Computed values

## monoclinic (P21/c) HfO2 with Al on 12.5% of the cation sites and compensating vacancies on 3.12% of the O sites, with the dopants filling adjacent cation planes in turn, normal to the polar phase's a axis, σ = 0, Hf28Al4O62 supercell
r2SCAN results
remark: not checked against measurements
shortest edge length of the pseudo-cubic unit cell: 5.103 Å
second-longest pseudocubic lattice parameter: 5.120 Å
longest edge of the pseudocubic cell: 5.247 Å

## zinc-blende GeSi (space group F-43m), Zn on Ge's site, ordered model, charge -2, no free-carrier scattering, 1e20 defects/cm³
HSE06 (partly with r²SCAN force constants) + T-matrix and Boltzmann transport results
remark: the same calculation in r2SCAN missed its lab check on dopants that give free carriers; the real, disordered material conducts heat much less well
mean phonon-defect scattering rate τ⁻¹ at 0.5 THz from the mass perturbation VM alone: 9.4e-05 ns⁻¹
mean phonon-defect scattering rate τ⁻¹ at 1 THz from the mass perturbation VM alone: 0.0016 ns⁻¹
mean phonon-defect scattering rate τ⁻¹ at 1.5 THz from the mass perturbation VM alone: 0.0094 ns⁻¹
mean phonon-defect scattering rate τ⁻¹ at 2 THz from the mass perturbation VM alone: 0.040 ns⁻¹
mean phonon-defect scattering rate τ⁻¹ at 3 THz from the mass perturbation VM alone: 0.59 ns⁻¹
mean phonon-defect scattering rate τ⁻¹ at 4 THz from the mass perturbation VM alone: 1.1 ns⁻¹

## GaN (hexagonal, P63mc) with 6.25% Sn occupancy on the Ga site (2.7×10²¹ cm⁻³), without spin-orbit coupling, periodic arrangement of neutral dopant atoms, undoped bulk r2SCAN cell dimensions
HSE06 on r²SCAN geometries results
remark: this method missed its lab check
optical effective mass of the conduction electrons: 0.667 m0
ħω_p: 2.38 eV

## SiI adsorbed on Si-terminated TaSi2(10-12)
RPBE//rev-vdW-DF2 results
remark: the same calculation in rev-vdW-DF2 missed its lab check
formation energy E_f with respect to gaseous SiH4, HI and H2: -1.11 eV

## wurtzite Al0.67Sc0.33N with Y on 16.7% of the cation sites, (0001) film at +3% biaxial strain, one quasi-random Al24Sc16Y8N48 cell
PBEsol results
remark: not checked against measurements
unit-cell dimension a: 3.515 Å
cell parameter c: 4.685 Å

## heavily antimony-doped 4H-SiC (P6_3mc) with 1.56% carbon-site substitution (7.6×10²⁰ cm⁻³), ordered array of neutral impurities on hexagonal (h) sites, 4 nearest-neighbor Si, pure host's r2SCAN lattice, local symmetry 3m, spin-orbit coupling neglected
TASK on r²SCAN geometries results
remark: the same calculation in HSE06 missed its lab check; another form is close in energy, and other methods may prefer it
optical effective mass of the conduction electrons: 0.408 m0
ħω_p: 1.60 eV

## short-circuited W(110)/Hf0.5Zr0.5O2(001)/W(110) capacitor with a polar Pca2_1 film, 8 cation planes thick, ordered alloy, bcc W strained to fit the film, abrupt single-domain model, polarization counted from cubic fluorite, with 1/2 F added for each outermost cation at its top interface, polarized toward the top interface, planes counted from the interface that the polarization points away from
r²SCAN+rVV10 results
remark: not checked against measurements
average Bader charge of the cations in cation plane 1: 2.45 e
average Bader charge of the cations in cation plane 2: 2.67 e
average Bader charge of the cations in cation plane 3: 2.67 e
average Bader charge of the cations in cation plane 4: 2.67 e
average Bader charge of the cations in cation plane 5: 2.67 e
average Bader charge of the cations in cation plane 6: 2.67 e

## the reaction N2* → 2 N* on Al-terminated RuAl(100)
harmonic transition-state theory on rev-vdW-DF2 results
remark: this method missed its lab check on barriers
lg(k_fwd/s⁻¹) at 200 °C: 2.7
lg(k_fwd/s⁻¹) at 300 °C: 4.6
lg(k_fwd/s⁻¹) at 400 °C: 5.9
log10 of the reverse rate coefficient in s⁻¹ per surface site at 300 °C, for unit coverages of the reacting species: -0.9
reactive sticking coefficient at 300 °C (log10): -6.5

## MoSe2 (2H polytype, P63/mmc) containing 3.2×10²⁰ Ta atoms per cm³ on 2% of its Mo lattice sites, bulk layered compound, periodic impurities in the neutral charge state, lattice vectors from r2SCAN+rVV10 before doping, SOC off
r²SCAN on r²SCAN+rVV10 geometries results
remark: not checked against measurements
rigid-band Fermi energy measured downward from the valence band edge of the dopant-free host at matched hole density: 0.180 eV
DOS at the Fermi level in the rigid-band approximation (undoped host, same hole density): 2.7e+21 per eV per cm³

## amorphous In-Zn mixed oxide with a molar In-to-Zn ratio of 1:1, In atom (bonded to 5 O; 3.13 Å from the defect) at an O vacancy holding two H (charge +2; as one H on metal and a hydroxyl; the missing O was bonded to 3 In and 1 Zn; nearest metals Zn at 1.9 Å, In at 2.2 Å, In at 2.2 Å, In at 2.7 Å and Zn at 3.3 Å)
LAK on r²SCAN geometries results
remark: such values missed their lab check, which had only other elements; a learned potential made the glass; the structure isn't a minimum in HSE06
¹¹⁵In quadrupolar coupling constant C_Q: -303 MHz

## perovskite-type CaTiO3, (001) film clamped to the lattice of LaNiO3, space group P21/m, pseudocubic axes a ≤ b, single domain at 0 K and fixed strain
LDA results
remark: the same calculation in r2SCAN+rVV10 missed its lab check; functionals disagree over twofold along one direction; r2SCAN+rVV10 overestimates undoped CaTiO3's permittivity
directionally averaged static relative permittivity εr: 179
out-of-plane static κ: 229
zero-frequency relative permittivity along a: 150
total (electronic + ionic) dielectric constant along b: 160
zero-frequency relative permittivity for E ∥ c: 229

## gaseous ReCl5, name: rhenium pentachloride
ωB97M-V//ωB97X-D3(BJ) results
remark: not checked against measurements; far from the other functionals
VIE: 9.69 eV
vertical detachment energy of the anion: 4.66 eV

## the reaction Ru(chd)* + O* → Ru* + cyclo[CH(O)CH2CH2CHCHCH]* on Ru(10-11), chd: 1,3-cyclohexadiene
r²SCAN+rVV10//rev-vdW-DF2 results
remark: this method puts whole depositions too far uphill
energy change of the surface reaction, each species adsorbed on its own: 0.85 eV

## anatase TiO2 supercell of 12 formula units with 2 Ti replaced by Dy and 1 O vacancy, most stable configuration found, fully relaxed cell, P1 symmetry, ideal anatase axes with a ≤ b
PBEsol on r²SCAN+rVV10 geometries results
remark: not checked against measurements; the anatase cell is partly reconstructed
mean Z*aa(Ti): 5.61 e
site-averaged b-axis Born effective charge of titanium: 5.23 e
⟨Z*cc⟩ of Ti: 5.58 e
mean Z*aa(Dy): 4.14 e
site-averaged b-axis Born effective charge of dysprosium: 3.95 e
⟨Z*cc⟩ of Dy: 4.18 e

## AlN(10-10) with NH2 and H coadsorbed on all surface Al and N sites, respectively (one per site), reaction N-AlMe(OiPr)* + N → N-AlMe(OCMe2)* + NH (hydrogen abstraction by a radical; following N-H* + AlMe2(OiPr) → N-AlMe(OiPr)* + CH4; the grafted Al is bonded to one N and one NH2 of the surface), slab area 0.93 nm² per cell
HSE06-D3(BJ)//r²SCAN+rVV10 results
remark: not checked against measurements
ΔE‡ relative to the adsorbed reactants: 0.47 eV
transition-state energy relative to the separated reactants: 0.38 eV
reverse barrier height measured from the adsorbed product state: 0.27 eV
maximum rise in energy from any state to a later one on the full reaction and desorption profile: 0.47 eV

## free-standing (001) slab of polar orthorhombic (Pca21) ZrO2 with 6 cation layers, polar axis c, with 1 × (O added as a peroxide) on each face per 27 Å² cell, faces named by its polarization as cut
r²SCAN+rVV10 results
remark: not checked against measurements; the film left that phase as it relaxed, and what it became depends on the search
average M–O_2c bond length on the positive polar face: 2.03 Å
mean Bader partial charge on oxygen atoms bridging 2 cations at the face toward which the polarization points: -1.25 e
average M–O_3c bond length on the positive polar face: 2.07 Å
mean Bader partial charge on oxygen atoms bridging 3 cations at the face toward which the polarization points: -1.28 e
average M–O_4c bond length on the positive polar face: 2.25 Å
mean Bader partial charge on oxygen atoms bridging 4 cations at the face toward which the polarization points: -1.36 e

## wurtzite GaN alloyed with Sr and Hf at 25% and 25% of the cation sites, respectively, fully relaxed Ga24Sr12Hf12N48 supercell, one special quasi-random structure
r2SCAN results
remark: not checked against measurements
static dielectric constant in the c-plane, strain-clamped: 12.49
static dielectric constant along c at fixed strain: 15.24

## (0001) face of alpha-quartz SiO2 bearing 9.7 geminal silanols per square nanometer, etch step (*O)2SiCl2 + Cl2(g) → (*O)SiCl3 + *OCl (Cl2 breaking the Si-O back bond), supercell cross-section 1.44 nm²
RPBE//r²SCAN+rVV10 results
remark: r2SCAN+rVV10 missed its lab check on barriers; a lower path may exist
reaction barrier measured from the adsorbed initial state: 2.81 eV
transition-state energy relative to the separated reactants: 2.98 eV
reverse activation barrier: 0.14 eV
effective barrier (largest energy rise from an earlier to a later state along the pathway): 2.98 eV

## cubic yttria, O_i, charge +1, spin 1/2, about C1 symmetry, nucleus: O with 1 O at 1.32 Å and 3 Y at 2.29 to 2.97 Å, part of the defect and with the most spin
HSE06 results
¹⁷O principal hyperfine coupling constant (smallest in magnitude): 47.6 MHz
¹⁷O principal hyperfine coupling constant (middle by magnitude): 49.9 MHz
¹⁷O A-tensor eigenvalue of largest magnitude: -232 MHz
core spin-polarisation contribution to A_iso(¹⁷O): 77.7 MHz

## low-density a-InGaZnO4 model with ρ = 5.53 g·cm⁻³, In atom (bonded to 5 O; 3.61 Å from the defect) at interstitial H (charge -1; as H on metal; nearest metals In at 1.9 Å, In at 2.0 Å, In at 3.6 Å, In at 3.7 Å and In at 3.7 Å)
r2SCAN results
remark: such values missed their lab check, which had only other elements; a learned potential made the glass; usually not the lowest form at this charge
¹¹⁵In quadrupolar coupling constant C_Q: -217 MHz
electric field gradient asymmetry parameter: 0.70

## freestanding anatase-phase (I41/amd) TiO2 nanosheet with (001) faces and 6 cation layers, (2×2) surface cell of 57 Å², 3 H2O adsorbed per side
r²SCAN+rVV10 results
remark: not checked against measurements
tensile (+) or compressive (−) surface stress along the cell's 7.55 Å axis: 0.83 N/m
diagonal component of the surface stress tensor perpendicular to the 7.55 Å lattice vector (tension taken as positive): 1.26 N/m
absolute in-plane shear surface stress parallel to the 7.55 Å cell edge: 0.00 N/m

## aqueous [CeF4(H2O)2]⁻, distorted octahedral, doublet
ωB97M-V/SMD//B3LYP-D4 with no outer waters results
Ce partial atomic charge (IAO): 1.42 e
mean partial charge per fluorine ligand in the intrinsic atomic orbital basis: -0.64 e
mean IAO partial charge on the H₂O ligands: 0.07 e
most positive H atomic charge (IAO): 0.418 e
spin population on Ce: 1.01

## single Ru adatom on a single pseudomorphic layer of Au on W(110)
transition-state theory on r²SCAN+rVV10 results
remark: not checked against measurements; the added element's arrangement is assumed; the prefactor is assumed, and may be tenfold off
Γex per path for adatom exchange with a surface atom at 25 °C: 210 s⁻¹
Γex per path for adatom exchange with a surface atom at 100 °C: 22000 s⁻¹
Γex per path for adatom exchange with a surface atom at 250 °C: 4.5e+06 s⁻¹
Γex per path for adatom exchange with a surface atom at 400 °C: 8.7e+07 s⁻¹

## initially bare a-Al2O3 after replacement of 0.9 O/nm² with F (2 F per O replaced), 1.11 nm^2 surface supercell
r²SCAN+rVV10 results
remark: a rebuilt layer, which a real surface needn't reach; one patch of a glass that a learned potential made; the slab may be too thin
pre-modification mean Bader charge of surface Al that becomes bonded to 1 added F: 2.58 e
mean Bader charge of surface Al bonded to 1 added F, after modification: 2.60 e
⟨d(Al–O)⟩ of the intact back bonds before modification for surface Al bonded to 1 of the added F atoms: 1.844 Å
mean bond distance from surface Al carrying 1 added F to its back-bonded O neighbors, intact bonds, after modification: 1.823 Å